First-principles data

| compound | system | functional | remark | 0 K thermochemical threshold energy [eV] |
|---|---|---|---|---|
| the gas-phase dissociative ionization e⁻ + SnH3(CF3) → SnH2(CF3)⁺ + H + 2 e⁻ | - | PBE0-D3(BJ)//ωB97X-D3(BJ) | not checked against measurements | 11.09 |
| gas-phase dissociative ionization e⁻ + Co(NH2)(chd) → Co(chd) + NH2⁺ + 2 e⁻ | chd: 1,3-cyclohexadiene | PBE0-D3(BJ)//ωB97X-D3(BJ) | not checked against measurements; a ground state's spin is unsure | 14.51 |
| the gas-phase dissociative ionization e⁻ + Ir(CO)3(NO) → Ir(CO)2(NO) + CO⁺ + 2 e⁻ | - | r2SCAN-D4//ωB97X-D3(BJ) | not checked against measurements | 15.44 |
| gas-phase dissociative ionization e⁻ + AlMe(NMe2)2 → AlMe(NMe2) + NMe2⁺ + 2 e⁻ | - | r2SCAN-D4//ωB97X-D3(BJ) | not checked against measurements; a ground state's spin is unsure; the ion is taken intact, though it has a lower isomer | 12.20 |
| the gas-phase dissociative ionization e⁻ + WF2 → WF + F⁺ + 2 e⁻ | - | PBE0-D3(BJ)//ωB97X-D3(BJ) | not checked against measurements; a ground state's spin is unsure | 23.45 |
| the gas-phase dissociative ionization e⁻ + CF3CH=CHF → CF3 + CHF=CH⁺ (rearranged) + 2 e⁻ | parent molecule: (E)-1,3,3,3-tetrafluoropropene | ωB97M-V//ωB97X-D3(BJ) | - | 13.37 |
| gas-phase dissociative ionization e⁻ + GaHEt → GaH⁺ + C2H5 + 2 e⁻ | - | ωB97M-V//ωB97X-D3(BJ) | not checked against measurements | 9.67 |
| dissociative electron ionisation of an isolated SnCl2(NH3) molecule into SnCl2⁺, neutral NH3 and 2 outgoing electrons | - | PBE0-D3(BJ)//ωB97X-D3(BJ) | not checked against measurements | 10.77 |
| gas-phase dissociative ionization e⁻ + ZrCpF3 → ZrF3⁺ + Cp + 2 e⁻ | - | B2GP-PLYP-D3(BJ)//ωB97X-D3(BJ) | not checked against measurements | 12.25 |
| dissociative attachment process e + FeOBr2 → O + FeBr2⁻ in the gas phase | - | CCSD(T)//ωB97X-D3(BJ) | not checked against measurements; some of this molecule's thresholds have a large triples correction | 0.41 |
| gas-phase ion-pair formation e⁻ + RuMe3 → RuMe2⁺ + CH3⁻ + e⁻ | - | CCSD(T)//ωB97X-D3(BJ) | not checked against measurements | 9.75 |
| ion-pair production in the gas phase (e + MoFCl → MoCl⁺ + F⁻ + e) | - | B2GP-PLYP-D3(BJ)//ωB97X-D3(BJ) | not checked against measurements | 9.78 |